r²SCAN on HSE06 geometries predicts that a Ruᵢ center in Si (silicon) (charge -1, spin 1/2, about D2d symmetry, nucleus: Si with 4 Si at 2.35 to 2.36 Å, 4.48 Å from the atom with the most spin, mean of 4 alike) has an integrated spin magnetization in the atom's Voronoi volume of 0.003 electrons.